{"compound": "CaSn(SO4)2", "space_group": "P-3m1, No. 164", "method": "r2SCAN", "formation energy [eV/atom]": -1.82}
{"compound": "Sr2LuNbO6", "space_group": "P21/c", "method": "r2SCAN", "bulk modulus [GPa]": 154}